When the reaction SiH4* → SiH3* + H* on Mo(321) precovered with 7.2 Cl per nm² (1.11 nm² cell) is calculated with rev-vdW-DF2 (remark: this method missed its lab check on clean surfaces' barriers), the reverse reaction barrier with respect to separately adsorbed products is 1.52 eV and the transition-state level on the energy profile, with the gas-phase reactant as zero is -0.89 eV.